Crystal & Space group & System & Functional & Remark & Result & expt. \\
\hline
V3SnN & Pm-3m & - & GAM & - & formation energy -0.31 eV/atom & - \\
In2AlP3 & P-3m1 & - & PBEsol & - & DOS within ~0.2 eV of E$_F$ 0.476 states/eV per atom; direction-averaged ω$_p$ 5.497 eV; basal-plane Drude plasma energy ħω_p 5.394 eV; Drude plasma energy ħω_p along the c axis 5.696 eV; direction-averaged ρλ 11.70 10⁻¹⁶ Ω m²; ρ$_{0λ}$ within the basal plane 12.16 10⁻¹⁶ Ω m² & - \\
Ca-Ni-Ga compound CaNi$_2$Ga & P6$_3$/mmc, no. 194 & - & PET-OMat-S (machine-learned potential) & - & incompressibility 63 GPa & - \\
ordered Sc$_{0.25}$Ga$_{0.5}$Al$_{0.25}$N & P-42m, no. 111 & -0.8% equibiaxial strain in (100) & PBEsol & - & average volume per atom 11.8 Å3/atom & - \\
ordered Mg$_{0.6}$Zn$_{0.4}$O & R-3m, no. 166 & - & HSE06 & - & formation energy -2.24 eV/atom & - \\
CuInTe$_2$ (copper indium telluride) & R3m, no. 160 & - & r2SCAN & - & unit cell dimension a 4.394 angstrom; lattice constant c 21.73 angstrom; calculated density 5.943 g cm⁻³; nearest-neighbor distance averaged over all atoms 2.644 angstrom & CuInTe2 (chalcopyrite, I-42d): density = 6.1 g/cm³ \\
hafnium sulfide (Hf$_3$S$_2$) & I4/mmm, no. 139 & - & LDA & - & DOS within ~0.2 eV of E$_F$ 0.342 states/eV per atom & - \\
Sc-Ni-Cu compound Sc$_3$NiCu$_2$ & Cmmm, no. 65 & at p = 4 GPa & PBEsol & - & DOS within ~0.2 eV of E$_F$ 0.674 states/eV per atom & - \\
CuAlTe2 & Pm & - & rev-vdW-DF2+U & doubtful & lowest zone-center optical phonon frequency (negative if imaginary) 31.49 cm-1 & - \\
IBr3 & P-1 & at 1 GPa & HSE06+D3 & - & average volume per atom 33.8 Å3/atom & - \\
indium nickel bismuth antimonide (In$_4$Ni$_4$Bi$_3$Sb) & P-43m, no. 215 & - & SOGGA & - & formation energy -0.09 eV/atom & - \\
Na2SrSnBr6 & R3 & - & MACE-MPA-0 (machine-learned potential) & without LO-TO splitting & highest-frequency Γ mode without LO–TO splitting 148 cm-1 & - \\